DFT results

Li4NBr in R-3m, rhombohedral / r²SCAN / conduction-band effective mass parallel to the ab plane 0.49 m₀ / m_e*[001] 0.33 m₀
Rb2Cd2Si2O7 in P-31m / r²SCAN / conduction-band effective mass parallel to the ab plane 0.40 m₀ / m_e*[001] 0.43 m₀
ordered Mg0.5Hg0.5S in I-42d, tetragonal / r²SCAN / conduction-band effective mass parallel to the ab plane 0.22 m₀ / m_e*[001] 0.24 m₀
Ca2La2CuTi3O12 in P4/mmm, tetragonal / r²SCAN / conduction-band effective mass parallel to the ab plane 0.43 m₀
RbPdAlF6 in Pnma, orthorhombic / r²SCAN / electron effective mass along b 27 m₀ / m_e*[001] 38 m₀
Ba2ThUS6 in P2_1/c, monoclinic / r2SCAN+rVV10 / m_e* (4° from c*) 1.9 m₀ / electron effective mass in a direction tilted 4 degrees from the a axis 5.6 m₀ / electron effective mass along b 5.6 m₀
SrMg2BiSb in P3m1, trigonal / r2SCAN+rVV10 / conduction-band effective mass parallel to the ab plane 0.23 m₀ / m_e*[001] 1.6 m₀
RbCu2(SO4)2(OH)·H2O in Cm, monoclinic / r²SCAN / electron effective mass along b 17 m₀
MgMnGa4Se8 in P-4, tetragonal / r2SCAN+rVV10 / conduction-band effective mass parallel to the ab plane 0.40 m₀ / m_e*[001] 0.51 m₀
RbLiAg2Te2 in C2/m, monoclinic / r2SCAN+rVV10 / m_e* (7° from c*) 0.16 m₀ / electron effective mass in a direction tilted 7 degrees from the a axis 0.32 m₀ / electron effective mass along b 0.71 m₀
MnIn3O6 in R-3, rhombohedral / r2SCAN+U / conduction-band effective mass parallel to the ab plane 0.43 m₀ / m_e*[001] 0.45 m₀
La2ScGaO6 in P21/c / r²SCAN / electron effective mass along b 3.2 m₀ / electron effective mass along a direction 7° from [001] 4.5 m₀ / conduction-band effective mass 7° off the bc-plane normal 11 m₀
CoTiO3 (cobalt titanate) in R-3, rhombohedral / r2SCAN+U / conduction-band effective mass parallel to the ab plane 5.3 m₀ / m_e*[001] 9.3 m₀
HgBeTe2 in Cm, monoclinic / r2SCAN+rVV10 / m_e*[001] 0.16 m₀ / electron effective mass along b 0.24 m₀ / effective electron mass along a* 0.51 m₀
Ca7NbSi2N9 in P2_1/m, monoclinic / r²SCAN / electron effective mass along b 0.39 m₀ / electron effective mass along a direction 40° from [001] 0.95 m₀ / conduction-band effective mass 40° off the bc-plane normal 2.4 m₀
Rb2NaCaBr5 in Cmc2_1, orthorhombic / r2SCAN+rVV10 / effective electron mass in the a direction 0.33 m₀ / electron effective mass along b 0.45 m₀ / m_e*[001] 0.45 m₀